r2SCAN+rVV10 gives Hf(NEtMe)4 adsorbed on Ru(0001), with a full layer of H in fcc hollows (molecular adsorbate, areal density 0.63 nm⁻²) (remark: at best metastable, as a reacted form is lower in r2SCAN+rVV10) a shortest adsorbate-surface H(ads)···Ru(surf) contact (non-bonded) of 2.75 angstrom and a largest change in Hf–N bond distance upon adsorption of 0.040 angstrom.